Calculated properties

Task: estimate the r2SCAN+rVV10 result for a film of SrGd2O4 (100) [Pnma] on Y2SiO5 (10-1) [C2/c].
Answer: work of separation W_sep 1.21 J m⁻², minimum distance across the interface d_min 2.21 Å and dipole-induced potential shift at the interface -0.60 eV

Q: What does r2SCAN+rVV10 give for Im-3m Cs(110) on I41/amd GdVO4(110) (remark: this method failed a lab check: work of separation)?
A: The work of separation W_sep is 0.72 J m⁻².

Q: What does r2SCAN+rVV10 give for a film of Al2O3 (100) [C2/m] on MgMoN2 (10-12) [P63/mmc]?
A: The work of separation W_sep is 1.38 J m⁻², the minimum distance across the interface d_min is 1.89 Å and the dipole-induced potential shift at the interface is -0.02 eV.

Task: estimate the r2SCAN+rVV10 result for Cmc21 Mg2PN3(100) on P4/ncc Sr3SiO5(110).
Answer: work of separation W_sep 1.46 J m⁻², minimum distance across the interface d_min 1.94 Å and dipole-induced potential shift at the interface 1.81 eV

Task: estimate the r2SCAN+rVV10 result for CoAl(110) on TiAl-ended Ti3AlC(001) (antiperovskite structure) (remark: this method failed its lab check).
Answer: work of separation W_sep 3.48 J m⁻², work of adhesion (lesser of the work of separation and twice the metal surface energy) 3.48 J m⁻² and angle of contact 72 deg

Q: What does r2SCAN+rVV10 give for a film of RuAl (110) [Pm-3m] on LaYO3 (100) [Pnma] (remark: this method failed a lab check: work of separation)?
A: The work of separation W_sep is 1.61 J m⁻².

Task: estimate the r2SCAN+rVV10 result for a film of Ra (110) [Im-3m] on HfS3 (001) [P21/m] (remark: this method failed a lab check: work of separation).
Answer: work of separation W_sep 1.86 J m⁻²

Q: What does r2SCAN+rVV10 give for a film of Pt (111) [Fm-3m] on Ti3Se4 (10-10) [P63/m]?
A: The work of separation W_sep is 2.36 J m⁻², the minimum distance across the interface d_min is 2.36 Å and the Φ(film) − Φ(substrate) is 2.06 eV.

Task: estimate the r2SCAN+rVV10 result for P42/mnm IrO2(110) on I4/mmm Gd2BiO2(103).
Answer: work of separation W_sep 2.46 J m⁻², minimum distance across the interface d_min 2.04 Å and Φ(film) − Φ(substrate) 2.34 eV

Task: estimate the r2SCAN+rVV10 result for a film of Ta (100) [Im-3m] on NaI (100) [Fm-3m] (remark: this method failed a lab check: work of separation).
Answer: work of separation W_sep 0.47 J m⁻²

Q: What does r2SCAN+rVV10 give for a film of Ca4Bi2O (001) [I4/mmm] on SrN2O6 (100) [Pa-3]?
A: The work of separation W_sep is 0.41 J m⁻², the minimum distance across the interface d_min is 2.36 Å and the dipole-induced potential shift at the interface is -0.49 eV.

Task: estimate the r2SCAN+rVV10 result for a film of SnF4 (001) [I4/mmm] on InSe (0001) [R3m].
Answer: work of separation W_sep 0.16 J m⁻², minimum distance across the interface d_min 2.96 Å and dipole-induced potential shift at the interface 1.30 eV